* Ti2ZrNbGe2Si6 (C222): PBE (remark: doubtful: it includes the strain energy of another functional's geometry) TiNbGeSi$_3$–TiZrGeSi$_3$ mixing energy (C222 endmembers as reference) -2.799 meV/atom